DFT results

We ran r2SCAN on As1 La1 N1 Ni2 in Cmcm and found that its volume is 15 Å³ per atom.
We ran PBEsol on Bi1 Fr1 Zn1 in P-6m2 and found that its volume is 39 Å³ per atom.
When Li4ZrTiO6 in C2 is calculated with SevenNet-l3i5 (machine-learned potential), the volume is 10 Å³ per atom.
We ran r²SCAN+D3(BJ) on Au1 Mg1 Sb1 in F-43m and found that its volume is 22 Å³ per atom.
We ran LDA on Ga1 Ni1 Zr4 in P4/mcc and found that its volume is 18 Å³ per atom.
We ran MACE-MPA-0 (machine-learned potential) on KTlCu2Cl4 in I222 and found that its volume is 30 Å³ per atom.
When Ba1 Ge3 Zn1 in I4mm is calculated with PBEsol, the volume is 22 Å³ per atom.
We ran PBEsol on Al1 In1 N4 Si1 Zn1 in I-4 (remark: doubtful: it relaxed to a cell whose proportions differ from the given one's by over 8%) and found that its volume is 11 Å³ per atom.
When As2 Cd1 Ge1 in Fdd2 is calculated with r2SCAN, the volume is 25 Å³ per atom.
When Cd1 Cl6 Rb1 Sb1 in P312 is calculated with r2SCAN, the volume is 33 Å³ per atom.
When Ba4Mg4Pb3Ge in I4mm is calculated with PET-OMAD-S (machine-learned potential), the volume is 32 Å³ per atom.
We ran PBEsol on Ga3 In4 Se1 Te6 in P-1 and found that its volume is 26 Å³ per atom.
When Ta8Rh2GaSn in P422 is calculated with PBEsol, the volume is 17 Å³ per atom.
When B1 Sb2 Ti1 Zr5 in Amm2 is calculated with PBEsol, the volume is 19 Å³ per atom.
We ran MACE-MPA-0 (machine-learned potential) on Ni1 P1 Pd1 in P4/nmm and found that its volume is 13 Å³ per atom.
When Cu3InTiSe4 in P-43m is calculated with LDA, the volume is 23 Å³ per atom.